LAK on r2SCAN geometries predicts that a Zn atom (bonded to 5 O; 2.86 Å from the defect) at interstitial H (charge -1; as a hydroxyl; nearest metals Ga at 2.4 Å, Ga at 2.6 Å, Zn at 2.9 Å, In at 2.9 Å and Zn at 3.0 Å) in amorphous InGaZnO4 (remark: such values missed their lab check; a learned potential made the glass; it may ionize in a larger cell; metals trap two of the electrons, and in HSE06 such forms are almost never as stable as charge +1; includes a lasting rearrangement of the glass) has a zinc-67 quadrupolar coupling C_Q of -17.7 MHz.